Relaxed structures from a DFT study of an O vacancy near the interface of Al2O3 on In-terminated InP(001)

They can include metastable forms and reference structures, such as a clean host or a free molecule. Learned potentials proposed many of the starting structures, and made any amorphous part.

A periodic cell (Al116H4In112O195P96), relaxed in HSE06:
523
Lattice="11.8136 11.8136 0 -11.8136 11.8136 0 0.3338 0.4991 31.6408" pbc="T T T"
In -5.382 5.716 0.01
In -5.389 17.531 0.006
O -3.959 10.807 0.104
O 7.868 10.816 0.107
In 0.511 11.947 0.072
In -11.299 11.953 0.073
In -2.833 3.069 0.153
In 2.743 3.328 0.23
In -0.319 6.309 0.158
In -2.839 14.881 0.152
In 2.737 15.138 0.233
In -0.322 18.119 0.169
In -5.748 11.841 0.433
In 6.073 11.84 0.44
In -2.896 9.217 0.892
In 8.919 9.221 0.899
In -8.88 9.093 0.976
In 2.934 9.092 0.973
P 4.516 4.749 1.566
P 4.516 16.561 1.563
P -1.524 4.656 1.697
P -4.4 13.584 1.703
P 7.418 13.586 1.705
P -1.529 16.465 1.701
P 1.543 1.717 1.821
P 1.36 7.421 1.84
P -4.495 7.478 1.776
P 7.315 7.48 1.774
P 1.539 13.527 1.823
P 1.362 19.235 1.842
P -1.183 10.766 1.857
P 10.635 10.769 1.86
P -7.27 10.632 2.043
P 4.544 10.63 2.042
In -5.914 15.081 3.147
In 5.9 15.082 3.147
In 0.007 3.201 3.184
In 3.059 6.08 3.219
In -2.848 12.115 3.204
In 8.968 12.117 3.206
In 0.005 15.012 3.186
In 3.061 17.891 3.218
In -2.963 6.091 3.259
In 0.043 9.111 3.313
In -2.966 17.905 3.258
In 0.044 20.925 3.315
In -5.837 8.988 3.364
In 5.976 8.988 3.365
In -8.841 12.145 3.383
In 2.973 12.144 3.383
P -1.445 1.777 4.748
P -4.432 4.64 4.741
P 1.541 4.627 4.687
P -1.453 7.585 4.719
P -4.317 10.57 4.686
P 7.497 10.571 4.686
P -7.28 13.593 4.745
P -1.448 13.587 4.748
P 4.535 13.593 4.745
P 1.541 16.44 4.686
P -4.433 16.453 4.741
P -1.454 19.398 4.718
P -7.391 7.586 4.782
P 4.421 7.586 4.784
P -10.265 10.564 4.792
P 1.548 10.563 4.792
In 0.029 0.255 6.194
In -2.93 3.204 6.228
In 3.001 3.194 6.216
In -5.87 6.127 6.227
In 0.071 6.128 6.168
In 5.942 6.127 6.228
In -2.89 9.091 6.202
In 8.924 9.092 6.202
In -5.818 12.042 6.171
In 5.997 12.042 6.172
In 0.028 12.068 6.193
In -2.931 15.017 6.228
In 3.001 15.008 6.215
In 0.071 17.941 6.167
In -8.811 9.101 6.267
In 3.002 9.101 6.269
P 1.524 1.711 7.681
P -1.42 4.677 7.675
P 4.467 4.661 7.705
P -4.385 7.628 7.677
P 1.512 7.606 7.695
P 7.428 7.628 7.677
P -7.305 10.59 7.685
P -1.428 10.574 7.68
P 4.508 10.59 7.686
P 10.387 10.574 7.68
P -4.38 13.513 7.699
P 1.524 13.524 7.681
P 7.435 13.514 7.699
P -1.42 16.49 7.673
P 4.468 16.475 7.704
P 1.512 19.42 7.693
In -2.893 6.158 9.145
In -2.892 17.971 9.145
In 0.046 3.189 9.154
In 2.997 6.139 9.167
In -5.853 9.098 9.165
In 0.036 9.094 9.157
In 5.96 9.098 9.166
In -2.896 12.041 9.167
In 8.918 12.041 9.168
In -8.808 12.051 9.154
In 3.005 12.052 9.155
In -5.859 15 9.164
In 0.046 15.003 9.153
In 5.956 15.001 9.163
In 2.998 17.954 9.166
In 0.038 20.909 9.156
P -1.414 1.704 10.643
P -4.37 4.682 10.622
P 1.504 4.682 10.638
P -7.321 7.6 10.638
P -1.422 7.614 10.649
P 4.492 7.598 10.638
P -4.373 10.565 10.644
P 1.507 10.58 10.627
P 7.441 10.564 10.644
P -7.342 13.533 10.637
P -1.415 13.518 10.641
P 4.473 13.534 10.636
P -4.37 16.494 10.621
P 1.505 16.498 10.636
P -1.421 19.428 10.646
P 1.509 22.393 10.628
In -2.883 3.214 12.087
In 2.984 3.205 12.09
In -5.828 6.146 12.134
In 0.044 6.142 12.148
In 5.986 6.143 12.134
In -2.908 9.077 12.115
In 2.966 9.062 12.058
In 8.907 9.075 12.116
In 0.044 12.041 12.146
In 11.859 12.039 12.148
In -5.835 12.075 12.095
In 5.98 12.076 12.095
In -2.883 15.027 12.086
In 2.986 15.022 12.087
In 0.046 17.959 12.146
In 2.969 20.878 12.062
P -7.349 10.545 13.476
P 4.461 10.544 13.468
P 1.5 1.773 13.59
P -1.421 4.647 13.627
P 4.483 4.648 13.576
P -4.324 7.586 13.641
P 1.516 7.637 13.621
P 7.491 7.581 13.639
P -1.467 10.553 13.608
P 10.349 10.552 13.609
P -4.358 13.578 13.558
P 1.501 13.59 13.584
P 7.457 13.577 13.559
P -1.419 16.463 13.621
P 4.483 16.465 13.575
P 1.519 19.452 13.622
In -8.78 12.058 14.915
In 3.03 12.057 14.906
In 2.998 6.108 15.037
In -5.829 9.169 14.966
In 5.981 9.166 14.957
In 3.002 17.925 15.041
In -0.048 9.036 15.109
In -2.909 12.104 15.051
In 8.903 12.099 15.054
In -5.872 14.987 15.067
In 5.942 14.988 15.064
In -0.046 20.849 15.11
In 0.021 3.193 15.163
In -2.864 6.077 15.168
In 0.029 15.016 15.156
In -2.859 17.889 15.167
P 4.602 7.577 16.427
P 1.403 10.744 16.368
P 4.643 13.278 16.444
P 4.604 19.396 16.435
P 1.402 22.558 16.377
P -4.536 10.768 16.471
P 7.265 10.765 16.459
P -7.167 13.28 16.456
P 1.558 4.689 16.587
P -1.422 13.474 16.624
P 10.386 13.465 16.638
P -4.388 16.387 16.634
P 7.422 16.389 16.633
P 1.566 16.504 16.59
P -1.323 7.453 16.728
P -1.318 19.265 16.727
In 2.95 9.099 17.427
In 2.953 20.919 17.437
In -3.003 9.114 17.545
In 8.801 9.108 17.523
In -8.779 14.735 17.654
In 3.043 14.732 17.655
In -5.507 6.426 17.967
In 6.307 6.426 17.961
In 0.294 0.445 18.167
In 0.292 12.262 18.153
In -2.986 14.783 18.157
In 8.808 14.778 18.162
O 1.47 7.94 18.349
O 1.485 19.752 18.363
In 0.466 6.152 18.458
In -5.765 12.145 18.472
In 6.025 12.147 18.465
In 0.476 17.966 18.462
O -4.529 8.101 18.593
O 7.286 8.096 18.588
O 1.489 2.022 18.777
O 1.489 13.837 18.768
O -4.029 13.189 19.169
O 7.739 13.204 19.154
O -7.408 15.114 19.161
O 4.404 15.096 19.17
H -2.242 4.025 19.291
O -9.124 10.116 19.303
O 2.69 10.102 19.289
O 8.62 10.21 19.344
H -2.237 15.843 19.295
O -3.191 10.212 19.377
O 3.329 5.964 19.678
Al 1.309 8.983 19.739
O 3.333 17.764 19.682
Al 1.311 20.801 19.748
O -6.18 10.241 19.817
O 5.635 10.245 19.796
O -7.499 12.474 19.759
O 4.295 12.466 19.755
O 0.653 4.577 19.902
Al -4.686 9.273 19.921
Al 7.13 9.277 19.91
O 0.661 16.393 19.906
Al 4.552 4.804 20.005
O -0.383 9.343 20.025
Al 4.553 16.598 20.011
O -5.79 17.625 19.958
O 6.023 17.613 19.959
O -0.388 21.145 20.013
O -0.355 11.809 20.058
O 11.495 11.779 20.079
Al 1.084 2.903 20.238
Al 1.097 14.718 20.231
Al 10.081 10.63 20.326
Al -7.846 10.825 20.324
Al 3.965 10.815 20.317
Al -1.713 10.622 20.351
O -0.138 6.919 20.617
O -0.129 18.726 20.626
Al -7.473 14.029 20.744
Al 4.327 13.998 20.768
O -0.441 2.447 21.005
Al -3.882 13.23 20.974
Al 7.913 13.207 20.968
O -0.426 14.263 20.999
O 2.209 8.29 21.097
O -5.596 13.984 21.128
O 6.195 13.954 21.142
O 2.237 20.113 21.1
O 2.557 2.916 21.227
Al 3.031 6.777 21.153
O 2.559 14.724 21.231
Al 3.036 18.584 21.152
O 9.484 12.237 21.334
Al 0.384 5.471 21.39
O -4.692 8.199 21.378
O 7.119 8.211 21.375
Al 0.39 17.278 21.399
Al -5.661 6.682 21.533
Al 6.149 6.699 21.532
Al -0.862 8.313 21.516
O -2.279 12.207 21.463
Al -0.873 20.125 21.499
O -2.271 9.507 21.617
O -7.102 15.807 21.591
O 4.711 15.797 21.6
O -2.278 21.319 21.591
O -3.305 14.841 21.708
O 8.483 14.845 21.699
Al -0.443 12.604 21.806
Al 11.331 12.59 21.791
O 3.16 10.594 21.949
O -8.663 10.627 21.981
Al -1.603 3.228 22.131
O 2.048 5.618 22.131
O 4.489 6.888 22.136
O -4.568 11.949 22.131
Al -1.58 15.024 22.139
Al -5.177 15.477 22.129
Al 6.637 15.454 22.132
O 2.055 17.431 22.14
O 4.494 18.689 22.138
O 7.262 11.938 22.158
O -7.583 12.965 22.342
O -0.946 4.859 22.398
O 4.215 12.911 22.37
O -0.93 16.656 22.423
O -10.614 12.698 22.545
O -4.943 17.237 22.545
O 6.871 17.224 22.55
Al 3.011 4.059 22.594
O -1.989 7.353 22.63
Al 2.106 9.239 22.611
O 1.227 12.691 22.552
Al 3.016 15.862 22.599
O -1.987 19.17 22.63
Al 2.127 21.046 22.621
Al -3.378 8.523 22.671
O 0.295 9.055 22.701
Al -3.378 20.356 22.672
O 0.31 20.838 22.685
Al 5.895 12.85 22.827
Al -5.915 12.88 22.816
Al -3.002 11.499 23.027
Al 8.91 11.504 23.013
Al -9.004 12.108 22.998
Al 2.8 12.008 23.062
O 10.809 11.437 23.192
O -0.889 2.278 23.448
O -0.881 13.984 23.412
O -5.354 14.468 23.573
O 6.443 14.46 23.579
Al -1.615 5.995 23.652
Al -1.617 17.813 23.655
O 1.564 3.701 23.768
O 2.824 8.088 23.779
O -3.332 9.956 23.841
O 8.509 9.958 23.846
O 1.558 15.509 23.771
O 2.851 19.896 23.782
O 4.096 4.74 23.866
Al -0.196 10.374 23.861
O 4.095 16.54 23.878
Al 0.979 2.018 23.951
Al 3.762 6.557 23.98
O -4.254 7.685 24.021
O 7.56 7.692 24.019
Al 1.034 13.808 23.973
Al 3.773 18.353 23.975
Al -0.079 22.015 23.97
Al -4.636 5.994 24.244
O 1.825 10.393 24.153
O -3.041 12.882 24.178
O 8.777 12.904 24.166
Al -4.639 17.818 24.243
O 1.754 22.129 24.221
O -2.942 16.997 24.447
O -2.938 5.181 24.452
O -9.072 13.019 24.543
O -0.14 6.34 24.584
O -5.71 12.228 24.582
O 6.101 12.228 24.603
O 2.741 13.026 24.567
O -0.145 18.151 24.6
Al -4.546 13.537 24.809
Al 7.274 13.533 24.801
Al 1.133 5.087 24.866
O 5.259 6.835 24.868
Al 1.135 16.896 24.871
O 5.264 18.639 24.866
Al -1.573 13.431 25.122
Al 10.229 13.452 25.114
Al 2.36 9.024 25.212
Al 2.364 20.77 25.241
Al -3.682 8.94 25.288
Al 8.134 8.949 25.285
O 0.201 1.42 25.415
O 2.568 5.934 25.385
O -0.838 9.592 25.368
O 0.214 13.281 25.441
Al -6.838 16.379 25.388
Al 4.982 16.369 25.396
O -5.094 16.567 25.413
O 6.725 16.565 25.421
O 2.567 17.75 25.386
O -0.849 21.373 25.413
O -5.492 9.564 25.587
O 6.331 9.568 25.594
O -2.397 7.598 25.733
O -2.406 19.398 25.75
Al -0.474 7.793 25.83
Al -3.356 4.127 25.91
Al -3.359 15.943 25.903
Al -0.489 19.571 25.87
O -1.656 3.321 25.984
Al -6.443 8.157 26.049
O -1.656 15.133 25.965
Al 5.368 8.169 26.052
Al -5.774 11.239 26.067
Al 6.047 11.241 26.081
Al -8.17 13.212 26.061
Al 3.653 13.211 26.08
O -7.257 14.783 26.127
O 4.561 14.782 26.144
O -4.036 14.308 26.241
O 7.778 14.305 26.24
O 1.219 8.343 26.346
O 3.693 8.781 26.328
O 1.21 20.121 26.374
O 3.694 20.562 26.354
O 0.995 4.282 26.453
O -2.117 12.286 26.513
O 9.693 12.283 26.508
O 0.998 16.097 26.46
O -7.279 11.827 26.745
Al -1.559 10.517 26.85
O 4.54 11.826 26.764
O -3.249 9.728 26.875
O 8.565 9.723 26.887
Al 10.24 10.52 26.883
Al 0.712 0.981 27.001
O 4.461 5.327 27.011
Al 0.723 12.801 27.015
O 4.462 17.141 27.018
Al 2.579 5.093 27.137
Al 2.581 16.901 27.147
Al -0.441 3.597 27.245
O -0.734 6.569 27.178
Al -2.496 6.658 27.219
O -5.281 7.46 27.244
O 6.537 7.459 27.242
O 0.227 11.185 27.235
Al -0.444 15.403 27.239
O -0.753 18.357 27.203
Al -2.518 18.463 27.236
O 0.218 22.993 27.243
O -9.462 13.256 27.308
O 2.361 13.257 27.328
O -3.19 5.065 27.437
O -4.914 12.093 27.41
O 6.906 12.092 27.427
O -3.202 16.868 27.438
Al -3.426 13.11 27.605
Al 8.391 13.113 27.602
Al 2.568 8.106 27.706
Al 2.568 19.902 27.742
Al -7.04 15.466 27.886
Al 4.779 15.466 27.899
O -0.304 2.005 28.052
O 1.903 6.445 28.09
O -0.311 13.816 28.058
O 1.899 18.244 28.111
Al -4.164 8.868 28.24
Al 7.645 8.867 28.246
Al 5.524 6.332 28.255
Al 5.528 18.146 28.264
O 3.034 3.801 28.363
O -1.019 9.437 28.404
O 3.041 15.615 28.377
O -1.02 21.248 28.422
Al 0.251 6.153 28.54
O 4.135 7.569 28.495
Al -6.459 12.187 28.534
Al 5.36 12.187 28.546
O 4.132 19.37 28.531
O -2.983 7.485 28.641
O -5.726 9.688 28.631
O 6.085 9.687 28.633
O -6.963 13.901 28.626
O 4.859 13.903 28.642
O -5.688 16.448 28.634
O 6.134 16.451 28.638
Al 0.246 17.95 28.559
O 8.536 14.514 28.749
O -2.993 19.293 28.66
O -0.162 4.449 28.815
O 1.98 9.541 28.832
Al 0.387 10.379 28.764
O -3.288 14.509 28.752
O -0.169 16.248 28.819
O 1.979 21.348 28.846
Al 0.387 22.19 28.775
Al -8.781 13.749 28.935
Al -3.965 16.081 28.911
Al 7.861 16.088 28.909
Al 3.041 13.749 28.953
O -2.637 12.153 29.063
O 9.186 12.152 29.06
O -8.151 11.957 29.33
O 3.67 11.96 29.348
Al -1.176 13.042 29.429
Al 10.644 13.049 29.426
Al 5.147 8.558 29.549
Al -6.656 8.56 29.559
Al -1.812 8.41 29.659
O -3.342 9.552 29.743
O 8.469 9.554 29.749
Al -1.818 20.219 29.673
O -0.348 7.12 29.803
O -0.354 18.927 29.814
O -5.73 7.09 29.938
O 6.062 7.083 29.935
O -0.04 11.717 29.901
O -0.036 23.536 29.905
Al -8.807 10.511 29.956
Al 3.002 10.51 29.954
Al -3.806 11.207 29.985
Al 8.016 11.212 29.988
O -5.398 12.041 30.023
O 6.423 12.04 30.033
O 1.713 2.162 30.143
Al 0.549 3.508 30.172
O 1.71 13.969 30.151
Al 0.542 15.311 30.176
O -3.719 4.839 30.626
O -3.729 16.649 30.626
O -0.928 2.509 30.724
O -7.66 9.38 30.699
O 4.143 9.37 30.694
O -0.935 14.313 30.729
H -7.559 14.865 30.85
H 4.246 14.856 30.854
O 1.265 4.744 31.202
O 1.259 16.552 31.203
O -1.457 8.442 31.416
O -9.707 10.845 31.421
O 2.101 10.838 31.42
O -1.458 20.254 31.427
